Simulation summary

* SiO₂(101) (α-cristobalite, single SiOH: 4.9 nm⁻²), C atom (in C12H14Hf; bonded to 3 C and Hf; one of 2 alike) of the adsorbed product of the step O-Hf(MeCp)2(OMe)* + H → O-Hf(MeCp)2* + MeOH (earlier: Hf(MeCp)2Me(OMe) binds at O-H and loses Me as CH4), θ = 0.61 nm⁻²: r2SCAN on r2SCAN+rVV10 geometries (remark: the product may have lower forms) atoms-in-molecules (AIM) charge on C in the ground state -0.04 e, QTAIM charge of C in the presence of the core hole, including the hole's charge -1.26 e, increase in the adsorbate's Bader electron population with the core hole (an overestimate of the charge transfer) 0.09, initial-state ΔBE(C 1s) range across like atoms (max − min) 0.09 eV
* OH-terminated m-HfO₂(1̄11) (terminal OH: 2.3 nm⁻², bridging OH: 2.3 nm⁻²), C atom (in C10H31N5Ta; bonded to 3 H and N; one of 10 alike) of reacted Ta(NMe2)5 (turned into C10H31N5Ta (with H from the slab, on Hf and O)), θ = 0.76 nm⁻²: r2SCAN on r2SCAN+rVV10 geometries (remark: other products may be lower) atoms-in-molecules (AIM) charge on C in the ground state 0.36 e, QTAIM charge of C in the presence of the core hole, including the hole's charge -0.78 e, increase in the adsorbate's Bader electron population with the core hole (an overestimate of the charge transfer) 0.10, initial-state ΔBE(C 1s) range across like atoms (max − min) 0.72 eV
* Ru(0001)-(2×2) with 0.25 ML of O in hcp sites, C atom (bonded to H and 2 C, and to Ru of the surface) of intact adsorbed Pt(MeCp)Me3, θ = 0.99 nm⁻²: r2SCAN on r2SCAN+rVV10 geometries (remark: partly dissociated, with a bond stretched by over 18%) atoms-in-molecules (AIM) charge on C in the ground state -0.20 e, QTAIM charge of C in the presence of the core hole, including the hole's charge -1.16 e, increase in the adsorbate's Bader electron population with the core hole (an overestimate of the charge transfer) 0.74
* F-terminated Si(100)-(2×1) (one F per dimer atom), C atom (in C2H6Al; bonded to 3 H and Al; one of 2 alike) of reacted AlMe3 (split into C2H6AlF (with F from the slab, on F) and CH3 (on Si)), θ = 0.85 nm⁻²: r2SCAN on r2SCAN+rVV10 geometries (remark: other products may be lower) atoms-in-molecules (AIM) charge on C in the ground state -0.64 e, QTAIM charge of C in the presence of the core hole, including the hole's charge -1.37 e, increase in the adsorbate's Bader electron population with the core hole (an overestimate of the charge transfer) 0.10